Simulation summary

Within PBEsol, a (11-20) slab of AlGa2SbAs2 (P3m1) (t_film = 8.2 Å) is found to have a calculated band gap of 0.79 eV.
Within PBEsol, SnPb3 (P63/mmc) is found to have an atomic volume of 29.0 Å³ per atom.
A sheet of HfTiAs2Br2 (Pm) (2 layers) was studied in HSEsol (remark: doubtful), where its ionisation energy equals 4.65 eV.
Within rev-vdW-DF2, a (0 0 1) slab of ε-FeSi (t_film = 6.6 Å) (remark: doubtful) is found to have a work function φ of 4.82 eV.
Within PBEsol, a neutral In-on-As antisite (next to 1 Ga and 3 In) in InGaPAs (P3m1) (32-atom cell, from the pure elements) (remark: doubtful: it includes the strain energy of another functional's geometry) is found to have an E_form of 1.72 eV.
Within WC, a (0 0 1) slab of NiPdGe (P4/nmm) (t_film = 12.6 Å) is found to have a work function φ of 4.34 eV.
Within PBEsol, a (1 1 0) slab of zinc-blende BP (t_film = 14.4 Å) is found to have an ionisation energy of 5.50 eV.
Within PBEsol, NbTiN2 (P-6m2) (remark: doubtful: it includes the strain energy of another functional's geometry) is found to have a heat of formation of -1.70 eV atom⁻¹.
Within r2SCAN, the (10-11) surface of AlB2-type ScB2 (P6/mmm) (10.7 Å film) is found to have a work function φ of 3.79 eV. Measurements on ScB2 (P6/mmm) find a work function of 2.9 eV (298 K).
Within PET-MAD-S 1.6 (machine-learned potential), SnPb2Se2Te (Imm2) (remark: without LO-TO splitting) is found to have an ω_max(Γ) of 121 cm⁻¹.
Within LDA, Sb(Te) in ordered CdSe0.5Te0.5 (P-4m2) (on 1 of 8 sublattice sites) is found to have a calculated energy gap between occupied and unoccupied states of 0.000 eV.
Within PBE, a (0 1 0) slab of MoW2Ge2Si4 (Imm2) (t_film = 4.9 Å) is found to have a surface energy σ of 2.03 J/m^2.